Computed values

Within ωB97M-V//ωB97X-D3(BJ), the gas-phase dissociation IrI4⁺ → IrI3 + I⁺ (remark: not checked against measurements; includes a large, rough spin-orbit shift; a ground state's spin is unsure) is found to have a dissociation energy at 0 K of 3.69 eV. the gas-phase dissociation Al(NEt2)2⁺ → Al(NEt2) + NEt2⁺ (rearranged) was studied in ωB97M-V//ωB97X-D3(BJ) (remark: not checked against measurements), where its dissociation energy at 0 K equals 1.56 eV. the gas-phase dissociation CF3CH=CHCF3⁻ → CF3CHCH + CF3⁻ (parent molecule: (E)-1,1,1,4,4,4-hexafluoro-2-butene) was studied in ωB97M-V//ωB97X-D3(BJ) (remark: not checked against measurements), where its dissociation energy at 0 K equals 3.39 eV. Within ωB97M-V//ωB97X-D3(BJ), the gas-phase dissociation MeSO3H⁺ → CH3SO3 + H⁺ (parent molecule: methanesulfonic acid) (remark: not checked against measurements) is found to have a dissociation energy at 0 K of 7.21 eV. the gas-phase dissociation CH2C≡CH⁺ → C2H + CH2⁺ (parent molecule: propargyl radical) was studied in ωB97M-V//ωB97X-D3(BJ) (remark: not checked against measurements), where its dissociation energy at 0 K equals 8.11 eV. the gas-phase dissociation SbMe2(SMe)⁻ → SbMe2 + SMe⁻ was studied in ωB97M-V//ωB97X-D3(BJ) (remark: not checked against measurements), where its dissociation energy at 0 K equals 0.76 eV. Within ωB97M-V//ωB97X-D3(BJ), gas-phase elimination of an atomic hydrogen anion from Si₂H₄⁻ to leave Si₂H₃ (parent molecule: disilene) (remark: not checked against measurements) is found to have a dissociation energy at 0 K of 3.71 eV. the gas-phase dissociation Rh(MeCp)(cod)⁺ → Rh(MeCp)⁺ + cod (cod: 1,5-cyclooctadiene) was studied in ωB97M-V//ωB97X-D3(BJ) (remark: not checked against measurements), where its dissociation energy at 0 K equals 3.37 eV.